Formula & Space group & Case & Theory & Result \\
\hline
Gd$_3$O(CO$_3$)$_3$(OH) & R32, #155 & - & HSE06 & calculated band gap 6.02 eV \\
magnesium metastannate & P2$_1$/c, #14 & - & r²SCAN & bulk modulus 167 GPa \\
ordered Ge$_{0.125}$Si$_{0.875}$C & P3m1, #156 & - & r²SCAN & density 3.60 g/cm³; energy above competing phases 54 meV/atom; cohesive energy 6.30 eV/atom \\
TlDyTe$_2$ & R-3m, #166 & (0001) surface plane & r²SCAN+rVV10 & surface energy 0.32 J/m2 \\
B-niobium pentoxide & C2/c, #15 & (111) surface plane & r²SCAN & surface energy 0.77 J/m2 \\
NiSnF$_8$ & C2/m, #12 & - & HSE06 & calculated least direct gap 2.85 eV; calculated band gap with spin-orbit coupling 2.48 eV \\
AgInSnSe$_2$S$_2$ & Imma, #74 & (211) surface plane & r²SCAN+rVV10 & surface energy 0.53 J/m2 \\
W2Re & I4/mmm & - & r²SCAN & volume 15.6 Å³/atom \\